According to PBE+D4, ordered In$_{0.25}$Ga$_{0.5}$Al$_{0.25}$P (space group P$\bar{4}$m2) has an effective mass of electrons of 0.19 m₀.
At the LDA level, vacancy-ordered double perovskite cesium hexachlorostannate(IV) (at 1.5 GPa) shows an effective mass of electrons of 0.42 m₀.
At the r2SCAN level, KNa$_{2}$CuO$_{2}$ (space group I4mm) (at 8 GPa) (remark: doubtful) shows an effective mass of electrons of 1.05 m₀.
According to r2SCAN, CaMg2N2 (space group P-3m1) has an effective mass of electrons of 0.25 m₀.
At the PBEsol level, zinc-blende aluminium phosphide (space group F$\bar{4}$3m) (at 0.5 GPa) shows an effective mass of electrons of 0.32 m₀.
At the MS2 level, rock-salt magnesium sulphide (+1% biaxial strain in the (001) plane) shows an effective mass of electrons of 0.36 m₀.
At the vdW-DF-cx level, calcite lutetium orthoborate (space group R$\bar{3}$c) shows an effective mass of electrons of 0.46 m₀.
At the PW91 level, β-cuprous chloride shows an effective mass of electrons of 0.23 m₀. Experimentally, CuCl (cubic (Td), F-43m) has an electron mass of 0.4 m_e (single crystal).